First-principles data

A neutral Al antisite on the As site in Nb4AlC2As in P-6m2 (32 atoms per supercell) was studied in r2SCAN, where its density of states within about 0.4 eV of the Fermi energy equals 0.348 states/eV per atom. Within HSE06, Zr5ScSn2 in I4/mmm is found to have a density of states within about 0.4 eV of the Fermi energy of 0.830 states/eV per atom. The (101) surface of PtAu in P4/nmm (film thickness 10.6 Å) was studied in PBEsol, where its WF equals 5.42 eV. Sn on the Ge site in Cu2Sb-type MnAlGe (dopant: Sn, 12.5%) was studied in PBEsol, where its density of states within about 0.4 eV of the Fermi energy equals 0.543 states/eV per atom, its spin polarisation in the vicinity of the Fermi level equals -37.85 %, its total magnetic moment per cell equals 14.01 Bohr magnetons and its maximum spin magnetic moment on a single atom equals 1.866 Bohr magnetons. Sc2AsSb in P4/mmm was studied in PBEsol, where its density of states within about 0.4 eV of the Fermi energy equals 0.173 states/eV per atom. Within PBEsol, the (110) surface of Zr2PdGa in P4/mmm (film thickness 4.3 Å) is found to have a γ_surf of 1.70 J/m2. Within optB88-vdW, Sn on the Nb site in Ti2NbB4 in Immm (1/5 substitution) is found to have a density of states within about 0.4 eV of the Fermi energy of 0.309 states/eV per atom. K4Bi3SbS4Se4 in Cm was studied in PET-MAD-S 1.6 (machine-learned potential), where its bulk modulus B0 equals 26 GPa. The (11-20) surface of NbPtGe in P-6m2 (film thickness 8.6 Å) was studied in r2SCAN, where its mean nearest-neighbour (NN) spacing equals 2.570 Å, its slab thickness between the outermost nuclei equals 6.721 Å and its minimum distance between any two atoms equals 2.394 Å. Within LDA, Ba2Sn3O8 in C2/m is found to have a directionally averaged hole effective mass (harmonic mean) of 2.166 m0. The (110) surface of HfS in I41md (film thickness 8.3 Å) was studied in PBEsol, where its γ_surf equals 1.84 J/m2. Within PBEsol, the (110) surface of WNi2 in Immm (8.5 Å film) is found to have a γ_surf of 2.71 J/m2. Within vdW-DF2, Cr2Ga2SeS5 in Cm is found to have a mean atomic volume of 21.9 Å^3/atom. The (100) surface of SrPd2Sb in Pnma (film thickness 3.9 Å) was studied in r2SCAN, where its WF equals 3.38 eV. Sc4BiSbS2 in C2/c was studied in PBEsol, where its ΔEf equals -1.35 eV/atom. Au on the Cu site in Zr2CuS4 in I41/amd (1/4 substitution) was studied in PBEsol, where its density of states within about 0.4 eV of the Fermi energy equals 0.370 states/eV per atom. Ag on the Sr site in Sr3Al3Ge2SbO14 in P321 (1/6 substitution) was studied in r2SCAN, where its total magnetic moment per cell equals 1 Bohr magnetons and its maximum spin magnetic moment on a single atom equals 0.404 Bohr magnetons. The (100) surface of Ag3Sn in Imm2 (film thickness 7.8 Å) was studied in PBEsol, where its WF equals 4.13 eV. Within HSE06, the (010) surface of GdSi in Pnma (3.8 Å film) is found to have an ionization energy of 2.99 eV. Si on the B site in a sheet of BSe (1/32 substitution) was studied in HSE03 (remark: doubtful), where its ionization energy equals 3.12 eV. HfW3Pd4Si4 in Pm was studied in optB86b-vdW, where its density of states within about 0.4 eV of the Fermi energy equals 0.487 states/eV per atom. Within LDA, the (100) surface of Na2CN2 in C2/m (film thickness 7.1 Å) is found to have a conduction band minimum below the vacuum level of 2.17 eV. Within r2SCAN, a neutral Pd vacancy defect (site 1 of 5) in CrPd14Te in P4/mmm (32 atoms per supercell) (remark: doubtful) is found to have a total magnetic moment per cell of 4.278 Bohr magnetons. SmOF in Pnma was studied in HSE06, where its total magnetic moment per atom equals 1.67 μB/atom.